Calculated properties

## GaN, Mn–vacancy complex (MnGa–VGa), charge -2, spin 3/2, about Cs symmetry, nucleus: Ga with 4 N at 1.94 to 1.96 Å, 3.21 Å from the atom with the most spin, mean of 2 alike
DD-PBE0 on HSE06 geometries results
remark: may be spin-contaminated
nuclear quadrupole coupling constant (NQCC) of gallium-69: 4.71 MHz
Voronoi spin population of the atom: 0.003 electrons

## HfZrO4 (Pc), Ga–Sc complex (GaHf–ScHf), polar orthorhombic phase, Hf and Zr in alternate (001) planes, charge -1, spin 1/2, about C1 symmetry, nucleus: Ga with 6 O at 1.98 to 2.06 Å, part of the defect, 2.0 Å from the atom with the most spin
DD-PBE0 on HSE06 geometries results
remark: this charge is never the stable one
nuclear quadrupole coupling constant (NQCC) of gallium-69: 11.5 MHz
Voronoi spin population of the atom: -0.009 electrons

## monoclinic Ga2O3, Mo replacing Ga (MoGa), charge 0, spin 3/2, on the Ga site with 6 O at a mean 2.00 Å, about Cs symmetry, nucleus: Ga with 6 O at 1.93 to 2.09 Å, 3.12 Å from the atom with the most spin, mean of 2 alike
DFT-HSE06 results
nuclear quadrupole coupling constant (NQCC) of gallium-69: 12.0 MHz
asymmetry parameter of the electric-field-gradient (EFG) tensor: 0.23
Voronoi spin population of the atom: 0.006 electrons
s-orbital spin population in the atom's PAW sphere: 0.005 electrons
p-orbital spin population in the atom's PAW sphere: 0.001 electrons